First-principles data

the aqueous cleavage of the Si-H bond of SiH2(SiH3)-H (a cluster model of silicon) by acid hydrolysis with H3O⁺, 3 further explicit waters, etchant at 1 mol/L, direct path with no adduct; r²SCAN-D4/SMD//B3LYP-D4 (remark: this method missed its lab check; probably too high, as the hydronium must stay beside the bond); complexation free energy at 25 °C (reactant complex minus separated reactants) 33.0 kJ/mol; Gibbs free energy of activation for Si–O bond formation, Si–H bond cleavage and 2 H transfers at 25 °C relative to the separated reactants 119.5 kJ/mol
hydrolysis of the Si-Si bond in Si(OH)₃-SiH(SiH₃)₂ (a cluster model of silicon) in aqueous solution, in neat water with 3 additional explicit waters, associative route; ωB97M-V/SMD//B3LYP-D4 (remark: this method missed its lab check); complexation free energy at 25 °C (reactant complex minus separated reactants) 9.6 kJ/mol; relative free energy ΔG of the adduct IM1 at 25 °C (separated reactants taken as zero) 51.3 kJ/mol; ΔG‡ measured from the separated reactants at 25 °C (TS2: Si–Si scission and H transfer) 85.6 kJ/mol; ΔG of the second intermediate vs. separated reactants (bond broken, new group bound to the center, 25 °C) 48.3 kJ/mol; ΔGPC relative to isolated reactants (T = 25 °C) -85.9 kJ/mol
cleavage of the Si-N bond of SiF₂-NH in ring SiF₂NH(SiH₂NH), a cluster model of silicon nitride, by HF plus H₃O⁺ in water, microsolvated by 3 additional H2O, c(preassociated etchant) = 1 mol/L, associative path; ωB97M-V/SMD//B3LYP-D4 (remark: this method missed its lab check); complexation free energy at 25 °C (reactant complex minus separated reactants) 27.2 kJ/mol; relative free energy ΔG of the adduct IM1 at 25 °C (separated reactants taken as zero) -86.1 kJ/mol; Gibbs free energy change from the separated reactants to the second intermediate, an adduct, at 25 °C -84.5 kJ/mol; ΔGPC relative to isolated reactants (T = 25 °C) -143.4 kJ/mol
aqueous-phase Si-O bond breaking of the silylated oxide or low-k film cluster model Si(C₂H₅)(CH₃)₂-OSiH₃ by HF, extra explicit H2O: 3, etchant: 1 mol/L, pathway: direct, no adduct; ωB97M-V/SMD//B3LYP-D4 (remark: this method missed its lab check); complexation free energy at 25 °C (reactant complex minus separated reactants) 26.6 kJ/mol; Gibbs energy of activation Δ‡G with respect to the separate reactants (Si-F forms as Si-O breaks, transfer of 4 H, T = 25 °C) 105.2 kJ/mol; ΔGPC relative to isolated reactants (T = 25 °C) 18.0 kJ/mol
Si–O bond cleavage by H₃PO₄ in the low-k organosilicate cluster model Si(CH₃)(OH)₂-OSiH₃ in aqueous solution, 1 explicit waters beyond the reactants, c(etchant) = 1 mol/L, associative; ωB97M-V/SMD//B3LYP-D4 (remark: this method missed its lab check); complexation free energy at 25 °C (reactant complex minus separated reactants) 13.7 kJ/mol; first transition-state free energy with respect to infinitely separated reactants (silicon–oxygen bond formation and hydrogen transfer, 25 °C) 90.6 kJ/mol; Gibbs energy of the addition intermediate at 25 °C measured from the isolated reactants 59.3 kJ/mol; Gibbs free energy change ΔG on going from the separated reactants to the second TS (Si–O scission) at 25 °C 62.7 kJ/mol; ΔGPC relative to isolated reactants (T = 25 °C) 19.1 kJ/mol
aqueous-phase oxidation by H₂O₂ of the Si-H bond in silicon modeled as a SiH(SiH₃)F-H cluster, microsolvated by 3 additional H2O, c(etchant) = 1 mol/L, oxidation in multiple steps; ωB97M-V/C-PCM//B3LYP-D4 (remark: this method missed its lab check); complexation free energy at 25 °C (reactant complex minus separated reactants) 23.0 kJ/mol; Gibbs energy of the addition intermediate at 25 °C measured from the isolated reactants 52.8 kJ/mol; ΔG‡ of TS2 for H transfer with O–H formation, Si–H cleavage and O–O cleavage at 25 °C, measured from the separated reactants 120.8 kJ/mol; ΔGPC relative to isolated reactants (T = 25 °C) -421.5 kJ/mol
aqueous oxidation of the Si-P bond of Si(OH)3-PH2 (a cluster model of phosphorus-doped silicon) by peracetic acid, microsolvated by 3 additional H2O, c(etchant) = 1 mol/L, oxidation in multiple steps; r²SCAN-D4/SMD//B3LYP-D4 (remark: this method missed its lab check); complexation free energy at 25 °C (reactant complex minus separated reactants) 15.6 kJ/mol; Gibbs energy of the first transition state relative to the separated reactants (P-O forms, O-O breaks and H transfer, 25 °C) 40.0 kJ/mol; Gibbs energy of the first intermediate relative to the separated reactants (with the bond whole after the oxidant has split, 25 °C) -317.5 kJ/mol; Gibbs free energy change ΔG on going from the separated reactants to the second TS (Si–O bond formation) at 25 °C -288.6 kJ/mol; Gibbs energy of the second intermediate relative to the separated reactants (adduct after the oxidant has split, 25 °C) -302.5 kJ/mol; ΔGPC relative to isolated reactants (T = 25 °C) -410.8 kJ/mol
aqueous oxidation of the Si-Si bond of Si(OH)3-SiH2CH3 (a cluster model of carbon-doped silicon) by HO2⁻, microsolvated by 3 additional H2O, c(etchant) = 1 mol/L, oxidation in multiple steps; r²SCAN-D4/SMD//B3LYP-D4 (remark: this method missed its lab check); complexation free energy at 25 °C (reactant complex minus separated reactants) -18.7 kJ/mol; G_rel of the 1st TS (forming Si–O bond, 25 °C, zero at separated reactants) 22.0 kJ/mol; Gibbs energy of the addition intermediate at 25 °C measured from the isolated reactants 2.2 kJ/mol; G_rel of TS2 (Si–O formation + Si–Si scission + O–O scission + H transfer, 25 °C, zero at isolated reactants) -1.8 kJ/mol; ΔGPC relative to isolated reactants (T = 25 °C) -565.9 kJ/mol